Calculated properties

AM05 predicts that PdNO2F6 (space group Cmmm) (at 1.5 GPa) has a net magnetic moment μ of 0.10 μB per atom.
N12 predicts that MgLaPt2P2 (space group P-3m1) has a formation enthalpy of -1.02 eV atom⁻¹.